Calculated properties

According to rVV10, TlSiTe3 in C2/m, No. 12 has an E_f of -0.03 eV per atom.
According to HSE12s, the La-Mg-Ni-Ga compound LaMgNi2Ga2 in C2/m, No. 12 has a volume of 18.2 Å3/atom.